Computed values

monoclinic Na2H2OTe in Pm by DFT-PBEsol -> shortest distance from Na to its first shell of neighbours 2.304 Å, longest distance from Na to its first shell of neighbours 2.646 Å